At the r²SCAN level, orthorhombic scandium oxyfluoride (Fddd) shows an effective mass of electrons along the crystallographic a axis of 1.8 m₀, an electron mass parallel to the b-axis of 1.9 m₀ and a m_e*[001] of 2.1 m₀. According to r2SCAN+U, monoclinic Mn2Ti3O8 (C2/m) has an electron mass parallel to the b-axis of 1.6 m₀, an electron effective mass at 2° from the c axis of 1.7 m₀ and an electron effective mass at 2° from the normal to the bc plane of 18 m₀. At the r²SCAN level, monoclinic Li4PbPtO6 (C2) shows an electron mass parallel to the b-axis of 0.75 m₀, an effective mass m_n* for electrons 6° away from [101] of 0.77 m₀ and an effective mass m_n* for electrons 4° away from [10−1] of 0.93 m₀. According to r2SCAN+rVV10, LiAg2Br3 (Cc) has an electron effective mass at 7° from the normal to the ab plane of 0.32 m₀, an electron mass parallel to the b-axis of 0.33 m₀ and a conduction-band effective mass at 7° from the a axis of 0.34 m₀. At the r²SCAN level, monoclinic RbKSb2O4 (C2) shows an electron mass parallel to the b-axis of 0.62 m₀, a conduction-band effective mass at 6° from the a axis of 0.72 m₀ and an electron effective mass at 6° from the normal to the ab plane of 1.3 m₀. At the r2SCAN+rVV10 level, Ba3B2Se6 (C2/m) shows an effective mass m_n* for electrons 2° away from [101] of 0.76 m₀, a conduction-band effective mass at 25° from the a axis of 1.3 m₀ and an electron mass parallel to the b-axis of 1.6 m₀. At the r2SCAN+rVV10 level, BaSnH2Cl8 (P-1) shows an effective mass m_n* for electrons 15° away from [10−1] of 0.64 m₀, an effective electron mass at 25° to the b* axis of 1.0 m₀ and an effective mass m_n* for electrons 17° away from [111] of 2.0 m₀. According to r2SCAN+U+rVV10, trigonal MgMnSnCl6 (P-31c) has an in-plane electron effective mass m*_ab of 1.4 m₀ and a m_e*[001] of 0.85 m₀. According to r2SCAN+rVV10, hexagonal NaCaBi (P-62m) has an in-plane electron effective mass m*_ab of 0.13 m₀ and a m_e*[001] of 0.080 m₀. According to r²SCAN, Al2O3 (P21/c) has a conduction-band effective mass at 21° from the a axis of 0.38 m₀, an effective mass of electrons in the [101] direction of 0.40 m₀ and an electron mass parallel to the b-axis of 0.41 m₀. According to r2SCAN+rVV10, trigonal CIPSe (P-31c) has an in-plane electron effective mass m*_ab of 0.16 m₀ and a m_e*[001] of 0.34 m₀. According to r2SCAN+U, U3O8 (Cmmm) has a m_e*[001] of 13 m₀. According to r²SCAN, triclinic KZn(HSO4)(SO4)·2H2O (P1) has an effective mass m_n* for electrons 16° away from [1−10] of 0.52 m₀, an effective mass m_n* for electrons 12° away from [11−1] of 0.54 m₀ and an electron effective mass at 31° from the normal to the bc plane of 0.56 m₀. At the r2SCAN+rVV10 level, tetragonal K2MgSnS4 (I-4) shows an in-plane electron effective mass m*_ab of 0.46 m₀ and a m_e*[001] of 0.49 m₀. According to r2SCAN+rVV10, orthorhombic NaNd4N2I7 (Pna21) has a m_e*[001] of 4.4 m₀, an electron mass parallel to the b-axis of 6.4 m₀ and an effective mass of electrons along the crystallographic a axis of 40 m₀. At the r2SCAN+U+rVV10 level, triclinic V6O5F19 (P1) shows a m_e* at 16° from b of 11 m₀ and a conduction-band effective mass at 14° from the a axis of 34 m₀. At the r²SCAN level, monoclinic TlPb2TaO6 (C2/m) shows an electron effective mass at 7° from the normal to the bc plane of 0.27 m₀, an electron mass parallel to the b-axis of 0.36 m₀ and an electron effective mass at 7° from the c axis of 0.45 m₀. At the r²SCAN level, triclinic Li6Nb2O7 (P-1) shows an electron effective mass at 25° from the c axis of 0.72 m₀, an effective electron mass at 39° to the b* axis of 1.3 m₀ and a conduction-band effective mass at 28° from the a axis of 1.6 m₀. At the r²SCAN level, monoclinic potassium hexafluorogallate (P21/c) shows an electron effective mass at 25° from the normal to the ab plane of 0.57 m₀ and an electron effective mass perpendicular to that direction of 0.56 m₀. According to r2SCAN+rVV10, monoclinic Cm(NO3)(SO4)·3H2O (P21/m) has an electron mass parallel to the b-axis of 2.6 m₀ and an effective mass of electrons along the crystallographic a axis of 6.7 m₀. According to r2SCAN+rVV10, NH4N5 (Pcca) has an effective mass of electrons along the crystallographic a axis of 3.5 m₀, a m_e*[001] of 4.7 m₀ and an electron mass parallel to the b-axis of 5.6 m₀. According to r2SCAN+rVV10, rhombohedral Cs3Tl3CaCl8 (R-3m) has an in-plane electron effective mass m*_ab of 0.67 m₀ and a m_e*[001] of 0.94 m₀. At the r²SCAN level, monoclinic RbAgBe2F6 (C2/c) shows a conduction-band effective mass normal to the (001) plane of 0.71 m₀, an electron mass parallel to the b-axis of 0.88 m₀ and an effective mass of electrons along the crystallographic a axis of 0.93 m₀. According to r²SCAN, trigonal SrCuPdF6 (P312) has an in-plane electron effective mass m*_ab of 38 m₀ and a m_e*[001] of 45 m₀.